First-principles data

With r²SCAN, we obtain for TiTa3Ni2 in #42 a crystallographic density Dx of 12.88 g/cm³, an energy of cohesion of 6.56 eV per atom and a density of states at the Fermi level of 1.023 per eV per atom.

Calculations on the (112) face of CaYGaGeO6 in #7 with r2SCAN+rVV10 yield a surface energy γ of 1.64 J m-2.

With r²SCAN, we obtain for UZr7B16 in #191 a max. atomic moment of 1.49 μB, a magnetisation μ0M of 0.00 T, a spin polarization ratio at the Fermi energy (absolute value) of 0.00 % and a magnetic energy difference ΔE = E_other − EFM (lowest-energy other order) of -23 meV per magnetic atom.

With HSE, we obtain for LiCu3HfTeS3 in R3m a calculated energy gap of 2.51 eV.

With GGA-PBEsol, we obtain for Au6AlSe2 in #11 a crystallographic density Dx of 12.67 g/cm³, an E_compound − E_competing phases of 134 meV atom⁻¹ and a density of states at the Fermi level of 0.26 per eV per atom.

With GGA-PBEsol, we obtain for RuSiAsP in #26 a shear modulus of 95 GPa and an elastic modulus of 236 GPa.

With r²SCAN, we obtain for Ni3Sn2Sb in #63 a shear modulus of 60 GPa and an elastic modulus of 155 GPa.

Calculations on Ag2SiSeS2 in #36 with r²SCAN yield a formation energy from the elements of -0.41 eV per atom.